r2SCAN-D4/SMD//B3LYP-D4 gives the aqueous cleavage of the Si-Ge bond of SiH-Ge at a corner of a ten-atom cage cut from silicon and capped with H, as on a (111) face, with Si elsewhere (a cluster model of SiGe) by F⁻ (3 further explicit waters, etchant at 1 mol/L, associative path) (remark: this method missed its lab check; the change with temperature is unreliable; ωB97M-V's barriers for Ge and SiGe are far above those from measured etch rates) a lg(k/s⁻¹) per bond from Eyring theory at 80 °C and c(etchant) = 1 mol/L of -1.8.

HSE predicts that V_N + O near the Si2N2O/Si(001) interface (0.2 Å from interface 1 on the Si side) (remark: one site in one model; the defect moves or rebonds away from this site; not checked against measurements) has an E_b(O) at constant q = +1 (vs. free O atom, E_b > 0 means bound) of 7.80 eV, a binding energy referenced to a single O atom in vacuum (p-type limit with E_F at the Si VBM, positive for exothermic binding) of 7.80 eV and an O binding energy with respect to the isolated atom, Fermi energy at the centre of the Si band gap (positive if binding is favourable) of 7.80 eV.

r2SCAN + T-matrix and Boltzmann transport gives a substitutional Ni impurity at the In site in bixbyite In2O3 (S6 In site, charge state -1, 2 unpaired electrons, phonon scattering by free carriers neglected, 1e20 cm⁻³ defects) (remark: this method missed its lab check on dopants that give free carriers; the defect's scattering is probably a little low; leaves out scattering by the defect's spin or reorientation) a suppression of the phonon thermal conductivity at 300 K of 3.9 % and a 300 K thermal resistivity rise due to defects of 3.0 m K/kW.

GGA-PBEsol predicts that Mo solute at the fcc Ir Σ3 (112)[1-10] STGB (areal solute density 1.38 atoms/nm²) (remark: the same calculation in r2SCAN missed its lab check; the solute's site lies off the boundary plane) has a segregation energy at the most stable site, relative to the most stable site in bulk Ir (negative = bound) of 0.08 eV.